Simulation summary

| formula | space group | functional | result |
|---|---|---|---|
| trigonal BaPtIrO6 | P312 | r2SCAN | root mean square atomic displacement (Ba, ∥ c, 298 K) 0.082 Å; rms thermal displacement of Ba atoms normal to the c axis at 298 K 0.104 Å; root mean square atomic displacement (Pt, ∥ c, 298 K) 0.090 Å; rms thermal displacement of Pt atoms normal to the c axis at 298 K 0.065 Å; root mean square atomic displacement (Ir, ∥ c, 298 K) 0.091 Å; rms thermal displacement of Ir atoms normal to the c axis at 298 K 0.065 Å |
| NiTiF6 | R-3 | r²SCAN+U | vibrational free energy at 50 K 57 meV/atom; vibrational free energy at 100 K 55 meV/atom; vibrational free energy at 200 K 44 meV/atom; vibrational free energy at 298 K 26 meV/atom; vibrational free energy at 600 K -70 meV/atom; vibrational free energy at 1000 K -254 meV/atom |